Simulation summary

* Hf$_2$CBi$_2$ [#166]: r2SCAN+rVV10 density of states at the Fermi level with spin-orbit coupling 0.28 per eV per atom